DFT results

Q: What does r²SCAN+D3(BJ)-ATM give for neutral C<sub>i</sub> in D023 zirconium trialuminide (40-site supercell, μ_Al at the Al-rich limit)?
A: The E<sub>form</sub> is 1.43 eV.

Task: estimate the DFT-r2SCAN result for neutral V<sub>Zr</sub> in Zr<sub>3</sub>TiC<sub>4</sub> (space group Pm-3m) (32-atom cell, chemical potentials of the pure elements).
Answer: E<sub>form</sub> 9.46 eV

Q: What does PBEsol+D3 give for a neutral P-on-In antisite in NaSrIn3P4 (space group P-43m) (36-atom cell, from the pure elements) (remark: doubtful: it includes the strain energy of another functional's geometry)?
A: The E<sub>form</sub> is 2.07 eV.

Task: estimate the r²SCAN+D3(BJ) result for a neutral Zn vacancy in MgZnO2 (space group P3m1) (under +2% of biaxial strain in the (0001) plane, 36-atom cell, from the pure elements).
Answer: E<sub>form</sub> 6.29 eV

Task: estimate the SevenNet-l3i5 (machine-learned potential) result for a neutral Al vacancy in Ga3AlN3P (space group P3m1) (32-atom cell, from the pure elements).
Answer: E<sub>form</sub> 1.04 eV

Task: estimate the DFT-PBEsol result for a neutral Ta vacancy in Ta2V3Mn (space group R-3m) (24-atom cell, from the pure elements).
Answer: E<sub>form</sub> 5.99 eV

Q: What does r²SCAN+rVV10 give for neutral V<sub>Hf</sub> (site 1 of 2) in Hf<sub>3</sub>Zr<sub>2</sub>N<sub>5</sub> (space group R-3m) (40-atom cell, chemical potentials of the pure elements) (remark: doubtful: it includes the strain energy of another functional's geometry)?
A: The E<sub>form</sub> is 2.84 eV.

Q: What does MACE-MPA-0 (machine-learned potential) give for neutral V<sub>Sn</sub> (site 1 of 2) in Sn<sub>2</sub>GeSi<sub>5</sub> (space group R3m) (32-atom cell, chemical potentials of the pure elements)?
A: The E<sub>form</sub> is 1.08 eV.

Q: What does PET-OMat-S (machine-learned potential) give for a neutral S vacancy in wurtzite CdS (space group P63mc) (36-atom cell, S-rich)?
A: The E<sub>form</sub> is 2.76 eV.

Task: estimate the DFT-PBEsol result for neutral Li<sub>i</sub> in normal spinel cobalt gallate (28-atom cell, chemical potentials of the pure elements) (remark: doubtful: it includes the strain energy of another functional's geometry).
Answer: E<sub>form</sub> -0.06 eV

Task: estimate the TPSS result for neutral V<sub>N</sub> in Zr<sub>2</sub>N (space group P4<sub>2</sub>/mnm) (24-site supercell, μ_Zr at the Zr-rich limit) (remark: doubtful: it includes the strain energy of another functional's geometry).
Answer: E<sub>form</sub> 0.35 eV

Q: What does MACE-MPA-0 (machine-learned potential) give for a neutral Ti vacancy in HfTiO4 (space group P21) (24-atom cell, from the pure elements)?
A: The E<sub>form</sub> is 13.61 eV.